Task: estimate the r2SCAN+rVV10 result for V₂P₄S₁₃ (P-1, #2) (absolute temperature 300 K).
Answer: phonon thermal conductivity (κ_ph) 1.6 W m-1 K-1, lattice contribution to thermal conductivity in the isotopically pure limit 1.6 W m-1 K-1, phonon thermal conductivity for a grain size of 100 nm 1.1 W m-1 K-1, thermal diffusivity α (lattice only) 1.1 mm²/s, isochoric heat capacity per unit volume 1.49 MJ/(m³ K) and heat-capacity-weighted mean anharmonic linewidth relative to frequency (%) 1.5